Ba₂SiGeO₆ [P2₁] / vdW-DF-cx (remark: doubtful: it includes the strain energy of another functional's geometry) / energy relative to the composition-weighted average of BaGeO₃ and BaSiO₃ in their P212121 forms: 4.060 meV per atom